First-principles data

formula	symmetry	system	theory	computed E_gap [eV]	experiment
MnGaO3	P63/mmc	in the NiGaO3 lattice	DFT-r2SCAN	0.00	-
Hf2RhAg3	P4mm	-	DFT-r2SCAN	0.00	-
HfSiSe	P4/nmm	in the HfGeSe lattice	DFT (LDA)	0.00	-
moganite (SiO2)	C2/c	+1% (010) biaxial strain	optB88-vdW	5.76	unstrained SiO2 (quartz, P3121): band gap = 9.0 eV (approximate)